Simulation summary

stepped Mo(110) surface with a single Ag adatom at a close-packed step
functional: r2SCAN+rVV10
remark: this method missed its lab check on metal adatoms; the slab's magnetism may be an artefact
E_ads at the step foot (vs. free atom, negative = bound): -3.472 eV

isolated Cu atom adsorbed at the B-type ledge of Rh(111) (triangular microfacet geometry)
functional: DFT (PBEsol)
remark: the same calculation in r2SCAN+rVV10 missed its lab check on metal adatoms
E_ads at the step foot (vs. free atom, negative = bound): -4.121 eV

single aluminum adatom at an A-type step, with its square microfacet, on Ru(0001)
functional: RPBE
remark: the same calculation in r2SCAN+rVV10 missed its lab check on metal adatoms
E_ads at the step foot (vs. free atom, negative = bound): -4.744 eV

a single Ru adatom at an A step (with a square microfacet) of Cu(111)
functional: DFT (PBEsol)
remark: the same calculation in r2SCAN+rVV10 missed its lab check on metal adatoms; the adatom is metastable, as it's lower once it enters or rearranges the surface
E_ads at the step foot (vs. free atom, negative = bound): -5.190 eV

single Ir adatom at a close-packed step of fcc Co(100)
functional: RPBE
remark: the same calculation in r2SCAN+rVV10 missed its lab check on metal adatoms; the adatom is metastable, as it's lower once it enters or rearranges the surface
E_ads at the step foot (vs. free atom, negative = bound): -5.909 eV